Computed values

Compound  Space group  Method  Result
monoclinic BaSb$_{2}$S$_{4}$  Cc, no. 9  r2SCAN+rVV10  ⟨V$_{Bader}$⟩(Ba) 26.8 Å³; ⟨V$_{Bader}$⟩(Sb) 23.1 Å³; ⟨V$_{Bader}$⟩(S) 30.0 Å³
monoclinic Co$_{5}$Mn  C2/m, no. 12  r2SCAN  ⟨V$_{Bader}$⟩(Mn) 10.7 Å³; ⟨V$_{Bader}$⟩(Co) 11.5 Å³
orthorhombic Ga$_{3}$Ba$_{3}$Si  Imm2, no. 44  r2SCAN  magnetization 0.019 T; P(E$_{F}$) -12 %
Ni2IrZn8  Cmmm  r2SCAN  abs. cross section per particle volume (small sphere in water, 400–700 nm) 22 μm²/μm³; abs. cross section per particle volume (small sphere in water, 700–1350 nm) 4.4 μm²/μm³
trigonal UTlCsCl$_{6}$  P$\bar{3}$1c, no. 163  r2SCAN+U  net magnetic moment μ 0.22 Bohr magnetons per atom
tetragonal PdRb$_{2}$CsCl$_{5}$  P4/mbm, no. 127  r2SCAN+rVV10 shifted to the HSE06 gap  refractive index at 589 nm (E ⊥ c) 1.73; index of refraction for c-polarized light (589 nm) 1.82
rhombohedral ordered SnSe$_{0.5}$S$_{0.5}$  R$\bar{3}$m, no. 166  r2SCAN+rVV10  per-atom electron population of the occupied Sn(5s) states 1.9; Sn 5s-band center vs. E$_{F}$ (occupied states) -6.36 eV; per-atom electron population of the occupied Sn(5p) states 1.7; per-atom electron population of the occupied Se(4p) states 4.5; Se 4p-band center vs. E$_{F}$ (occupied states) -3.72 eV; per-atom electron population of the occupied S(3p) states 4.6
ZrWB2  Amm2  r2SCAN  mean net atomic charge of Zr from Bader analysis 1.57 e; mean net atomic charge of W from Bader analysis 0.35 e; mean net atomic charge of B from Bader analysis -0.96 e
tetragonal AuPd$_{8}$  I4/mmm, no. 139  r2SCAN  average volume per atom 15.2 Å^3/atom
hexagonal Sr$_{7}$H$_{12}$At$_{2}$  P$\bar{6}$, no. 174  r2SCAN  energy spacing of the two uppermost valence bands 0.00 eV
orthorhombic CdIO$_{3}$F  P2$_{1}$2$_{1}$2$_{1}$, no. 19  r2SCAN  per-atom electron population of the occupied Cd(4d) states 9.9; barycentre of the filled part of the Cd 4d band referenced to the valence band edge E$_{v}$ -5.63 eV; per-atom electron population of the occupied I(5p) states 2.2; barycentre of the filled part of the I 5p band referenced to the valence band edge E$_{v}$ -4.71 eV; per-atom electron population of the occupied O(2p) states 5.0; barycentre of the filled part of the O 2p band referenced to the valence band edge E$_{v}$ -2.05 eV
orthorhombic GaMnF$_{5}$  Immm, no. 71  HSE06  computed minimum vertical gap between the valence and conduction bands 4.90 eV
hexagonal Tl$_{3}$BO$_{3}$ (thallium(I) orthoborate)  P6$_{3}$/m, no. 176  r2SCAN shifted to the HSE06 gap  refractive index in the long-wavelength limit 2.33; ε$_{inf}$ 5.42; refractive index n (λ = 589 nm) 2.55; long-wavelength Δn 0.058; birefringence at 589 nm 0.123; threshold energy for direct absorption of 1 per micrometer 2.45 eV
Li2HfTiPt2In2  P-4m2  r2SCAN  per-atom electron population of the occupied In(5s) states 1.1; barycentre of the filled part of the In 5s band referenced to the valence band edge E$_{v}$ -6.20 eV; per-atom electron population of the occupied In(5p) states 2.8; barycentre of the filled part of the In 5p band referenced to the valence band edge E$_{v}$ -2.52 eV
SmCrS3  Pnma  r2SCAN  mean combined spin moment of each Cr atom and the polarization it induces 3 μB
tetragonal Sn$_{2}$AlNi$_{7}$As$_{2}$  I4/mmm, no. 139  r2SCAN  width of the hyperbolic frequency range 0.00 eV; mean imaginary dielectric constant ε₂ due to interband transitions at wavelengths of 800 to 2500 nm 44
tetragonal Ga$_{2}$IrCo  P4/mmm, no. 123  r2SCAN  Co local moment 0.86 μB; Ir local moment -0.06 μB
orthorhombic CoRb$_{2}$Se$_{2}$  Ibam, no. 72  r2SCAN+rVV10  absolute value of the nuclear quadrupole coupling constant of cobalt 16.0 MHz; Co NQR frequency ν$_{NQR}$ (highest line) 3.15 MHz; main component V$_{zz}$ of the EFG tensor at Se -9.08 ×10²¹ V/m²; η$_{Q}$(Se) 0.05
monoclinic Pt$_{2}$Ca$_{2}$P  C2/c, no. 15  r2SCAN  electronic DOS at the Fermi energy 0.40 per eV per atom
tetragonal ordered LaPd$_{2}$In$_{0.5}$Al$_{1.5}$  P$\bar{4}$m2, no. 115  r2SCAN  average volume per atom 20.5 Å^3/atom
CaMg2Ru  Cmcm  r2SCAN  spectral reflectance R(λ) at 450 nm 60 %; spectral reflectance R(λ) at 550 nm 60 %; spectral reflectance R(λ) at 633 nm 56 %; spectral reflectance R(λ) at 650 nm 56 %
orthorhombic Pd$_{3}$BiO$_{6}$  Cmmm, no. 65  r2SCAN  plasma frequency 2.29 eV; rms electron group velocity at E$_{F}$ 3.33 ×10⁵ m/s; product of electrical resistivity ρ and carrier mean free path λ 33.1 ×10⁻¹⁶ Ω m²; plasma frequency along the direction where it is lowest 1.92 eV; ω$_{p}$,max 2.89 eV; ρ × λ (best axis) 20.4 ×10⁻¹⁶ Ω m²
monoclinic Y$_{5}$S$_{6}$  C2/m, no. 12  r2SCAN  electronic DOS at the Fermi energy 0.37 per eV per atom
Cu2FeInS4  I-42m  r2SCAN  m$_{e}$* in the ab plane 2.2 m_0; electron effective mass along c 7.0 m_0